formula & space group & case & theory & remark & result & expt. \\
\hline
PtCuSn2 & P-3m1 & - & DFT (PBEsol) & - & DOS within ~0.2 eV of E$_F$ 0.357 states/eV per atom; mean Fermi speed 9.475 10⁵ m/s & - \\
Ta$_2$W$_2$CN$_3$ & Imm2 & (100) face, 5.8 Å thick layer & DFT (PBEsol) & - & DOS within ~0.2 eV of E$_F$ 0.491 states/eV per atom & - \\
rock-salt ZrN & Fm-3m & (001) surface, 6.8 Å film & optB88-vdW & - & DOS within ~0.2 eV of E$_F$ 0.324 states/eV per atom & - \\
TiSiGe & P2/c & (001) face, 6.0 Å thick layer & DFT (r2SCAN) & - & DOS within ~0.2 eV of E$_F$ 0.605 states/eV per atom & - \\
NaIn & Pm$\bar{3}$m & (110) face, 13.4 Å thick layer & DFT (PBE) & - & DOS within ~0.2 eV of E$_F$ 0.526 states/eV per atom & - \\
TiSi & - & (100) slab, approximately 10 Å thick, with V on the outermost Si sites & vdW-DF2 & - & DOS within ~0.2 eV of E$_F$ 0.924 states/eV per atom & - \\
MoRe & R-3m & - & DFT (PBE) & - & DOS within ~0.2 eV of E$_F$ 0.912 states/eV per atom; mean Fermi speed 6.336 10⁵ m/s & - \\
YGa2 & - & (11-20) film, about 13 Å thick & WC & - & DOS within ~0.2 eV of E$_F$ 0.638 states/eV per atom & - \\
TiCoSi & P$\bar{6}$2m & (10$\bar{1}$0) face, 10.3 Å thick layer & DFT (PBEsol) & - & DOS within ~0.2 eV of E$_F$ 1.010 states/eV per atom & - \\
AuCuSn8 & C222 & (010) surface, 5.8 Å film & DFT (r2SCAN) & doubtful & DOS within ~0.2 eV of E$_F$ 0.445 states/eV per atom & - \\
W & Im-3m & - & WC & - & DOS within ~0.2 eV of E$_F$ 0.467 states/eV per atom; mean Fermi speed 8.279 10⁵ m/s & - \\
NaYAgIn & - & (110) slab, approximately 8 Å thick, with Tl on the outermost In sites & DFT (PBEsol) & - & DOS within ~0.2 eV of E$_F$ 0.816 states/eV per atom & - \\
Si$_2$CGe & Pmn2$_1$ & (100) face, 5.0 Å thick layer & DFT (LDA) & - & DOS within ~0.2 eV of E$_F$ 0.446 states/eV per atom & - \\
orthorhombic CrB & - & (001) face, 5.8 Å thick layer & WC & doubtful & DOS within ~0.2 eV of E$_F$ 0.955 states/eV per atom & - \\
ordered NbAs$_{0.5}$P$_{0.5}$ & Imm2 & (010) face, 6.8 Å thick layer & DFT (PBEsol) & - & DOS within ~0.2 eV of E$_F$ 0.583 states/eV per atom & - \\
NiGe & Pmmn & (010) surface, 8.4 Å film & DFT (PBEsol) & - & DOS within ~0.2 eV of E$_F$ 0.364 states/eV per atom & - \\
V$_2$CN & P4/mmm & (110) face, 4.1 Å thick layer & DFT (PBE) & - & DOS within ~0.2 eV of E$_F$ 1.033 states/eV per atom & - \\
Ta$_5$MoC$_6$ & C2/m & (100) face, 14.1 Å thick layer & DFT (r2SCAN) & - & DOS within ~0.2 eV of E$_F$ 0.306 states/eV per atom & - \\
NiSi$_2$ & Fm$\bar{3}$m & (111) face, 18.9 Å thick layer & DFT (PBE) & - & DOS within ~0.2 eV of E$_F$ 0.321 states/eV per atom & - \\
ordered Ta$_{0.5}$Nb$_{0.5}$Al$_3$ & C2/m & (010) face, 3.9 Å thick layer & DFT (PBE) & - & DOS within ~0.2 eV of E$_F$ 0.905 states/eV per atom & - \\
PtCu & P4mm & (110) face, 7.7 Å thick layer & DFT (PBE) & - & DOS within ~0.2 eV of E$_F$ 0.748 states/eV per atom & - \\
NbN & - & (10$\bar{1}$0) slab, approximately 10 Å thick, with Zr on the outermost Nb sites & DFT (PBEsol) & - & DOS within ~0.2 eV of E$_F$ 0.358 states/eV per atom & - \\
ordered Ta$_{0.5}$Nb$_{0.5}$P & P$\bar{6}$m2 & (11$\bar{2}$0) face, 9.9 Å thick layer & DFT (PBEsol) & - & DOS within ~0.2 eV of E$_F$ 0.495 states/eV per atom & - \\
Fe3Si & Fm-3m & - & DFT (PBEsol) & - & DOS within ~0.2 eV of E$_F$ 0.828 states/eV per atom; mean Fermi speed 2.273 10⁵ m/s; spin polarization near E$_F$ 3.57 %; maximum spin magnetic moment on a single atom 2.464 Bohr magnetons & ordered moment 2.2 μB (DO3, for Fe, B site) \\
MoGeSi & I4mm & - & DFT (PBE) & - & DOS within ~0.2 eV of E$_F$ 0.136 states/eV per atom; polycrystalline shear modulus in the Voigt-Reuss-Hill approximation 148.9 GPa; modulus of elasticity (Hill average) 350.4 GPa; stiffness matrix element C11 337.8 GPa; stiffness matrix element C12 111.4 GPa; stiffness matrix element C13 85.39 GPa & - \\
NiCu$_2$ & I4/mmm & (001) face, 5.3 Å thick layer & DFT (PBE) & doubtful & DOS within ~0.2 eV of E$_F$ 0.733 states/eV per atom & - \\
Sn & Imma & - & DFT (PBEsol) & - & DOS within ~0.2 eV of E$_F$ 0.495 states/eV per atom; mean Fermi speed 12.39 10⁵ m/s & - \\
Cu$_5$Zn$_2$ & R$\bar{3}$m & (11$\bar{2}$0) face, 6.6 Å thick layer & DFT (PBEsol) & - & DOS within ~0.2 eV of E$_F$ 0.370 states/eV per atom & - \\
ordered K$_{0.5}$Na$_{0.5}$Au & P4/mmm & (110) face, 5.3 Å thick layer & DFT (PBE) & - & DOS within ~0.2 eV of E$_F$ 0.188 states/eV per atom & - \\
NiCuAl$_3$ & P3m1 & (11$\bar{2}$0) face, 6.1 Å thick layer & DFT (PBEsol) & - & DOS within ~0.2 eV of E$_F$ 0.359 states/eV per atom & - \\
AgInSSe & R3m & - & DFT (LDA) & - & DOS within ~0.2 eV of E$_F$ 0.272 states/eV per atom; mean Fermi speed 4.094 10⁵ m/s & - \\
ordered Hf$_{0.5}$Ti$_{0.5}$Si & P2$_1$/m & (010) face, 7.4 Å thick layer & DFT (PBEsol) & - & DOS within ~0.2 eV of E$_F$ 0.618 states/eV per atom & - \\